Compound  Case  Functional  Remark  Result
bare m-HfO2(001) surface  C atom (in C3H7O; bonded to H, O and 2 C) of reacted iPrOH (split into C3H7O (on Hf) and H (on O)), coverage 0.95 × 10¹⁴ cm⁻²  r2SCAN ΔSCF on r2SCAN+rVV10 geometries  its lab check passed, but had no case like this; the surface is metastable, as it has a lower form; other products may be lower  C 1s BE (vs. E_vac of the adsorbate-free surface, one-point calibration to experiment) 291.80 eV
SiO2(101) (α-cristobalite, single SiOH: 4.9 nm⁻²)  Hf atom (in C8H19HfN2O2; bonded to 2 N and 2 O, and to 2 O of the surface) of the adsorbed product of the step O-Hf(NEtMe)3* + AcOH → O-Hf(NEtMe)2(OAc)* + HNEtMe (earlier: Hf(NEtMe)4 binds at O-H and loses NEtMe as HNEtMe), coverage 0.61 × 10¹⁴ cm⁻²  r2SCAN+rVV10  the product may have lower forms  height above the topmost non-hydrogen atom of the adsorbate-free surface 1.4 angstrom